| crystal | system | functional | remark | thermodynamically stable charge state with E_F at the 4H-SiC valence band maximum [e] | q at E_F = E_CBM (4H-SiC) [e] |
|---|---|---|---|---|---|
| P substituting for the Si atom at a dangling-bond site (three C back bonds) near the interface between SiO₂ and the polar faces of 4H-SiC | distance from interface 1 0.8 Å, within 4H-SiC, (0001) Si-face in contact with SiO₂ | r2SCAN | one site in one model; shallow levels aren't counted | 1 | 0.00 |